formula; symmetry; experimental value; functional; remark; result
triclinic PbMg8Cd3S12; #1; -; r2SCANh; -; heat of formation -1.35 eV/atom
monoclinic Cu2CdSiSe2S2; #5; -; r2SCAN; -; "modulus of elasticity in shear 29 GPa; Young's modulus of elasticity 76 GPa"
tetragonal Nb3B2; #127; -; r2SCAN+rVV10; -; mean atomic volume 12.6 Å³/atom
tetragonal MgHgCd2Se4; #121; -; HSE06; -; heat of formation -0.81 eV/atom
tetragonal Ca2LaN; #129; -; r2SCAN+rVV10; -; mean atomic volume 28.9 Å³/atom
Sr3Cu2Ge3; Cmcm; -; r2SCAN; -; heat of formation -0.50 eV/atom
La3BCCl3; P21/m; -; r2SCAN; -; "crystallographic density D_x 5.15 g/cm3; formation energy with respect to competing phases 2 meV/atom; cohesive energy per atom 5.40 eV/atom; N(E_F) 0.26 per eV per atom"
hexagonal Nb2Fe3Co; #194; -; r2SCAN+rVV10; -; "crystallographic density D_x 8.49 g/cm3; formation energy with respect to competing phases 50 meV/atom; cohesive energy per atom 5.60 eV/atom; N(E_F) 1.12 per eV per atom"
ZrNI; R-3m; -; r2SCAN+rVV10; -; heat of formation -1.65 eV/atom
hexagonal BaCoSiO4; #173; -; r2SCAN+U; -; "modulus of elasticity in shear 34 GPa; Young's modulus of elasticity 88 GPa"
Ba2RuO3; Immm; -; HSE06; -; computed band-gap energy 1.64 eV
(100) tetragonal Ba9In4H surface; #87; -; r2SCAN; on the Ba2In side of (100), N next to Ba, H to Ba and In; "energy barrier for NH3 dissociation from the molecularly adsorbed state (r²SCAN) 0.84 eV; energy barrier for dissociating gaseous NH3 on the surface (r²SCAN) 0.14 eV; r2SCAN dissociative adsorption energy of NH3 (adjacent fragments) -1.33 eV; r²SCAN transition state energy for dissociative chemisorption of NH3 0.135 eV"
monoclinic Bi11Sc12AsO48; #5; -; r2SCANh; -; net magnetization 0.00 μB per atom
triclinic Fe9O10; #2; Fe0.9O (alloy, Fm-3m): saturation magnetisation 0.251 T (298 K, anomalous ferromagnetic-like off-stoichiometric sputtered film, antiferromagnetic in bulk, SQUID magnetometry); r2SCAN+U+rVV10; -; "largest local moment 3.94 μ_B; volume magnetization μ_0M 0.00 T; magnetic energy difference ΔE = E_other − E_FM (lowest-energy other order) -51 meV per magnetic atom"
tetragonal Ba2LuCuO4; #123; -; r2SCAN; -; net magnetization 0.00 μB per atom
(110) tetragonal CuZn2GaTe4 surface; #121; -; r2SCAN+rVV10; -; "electron affinity χ from a semilocal functional 3.82 eV; semi-local DFT ionization potential (IP) 5.00 eV"